Calculated properties

[MACE-MPA-0 (machine-learned potential)] PbTi2SnO6 [P4/mmm, no. 123]: lowest Γ-point phonon frequency excluding acoustic modes (imaginary reported as negative) = -187.6 cm-1
[CHGNet 0.3.0 (machine-learned potential)] rutile SnO2 [P42/mnm, no. 136]: lowest Γ-point phonon frequency excluding acoustic modes (imaginary reported as negative) = 95.53 cm-1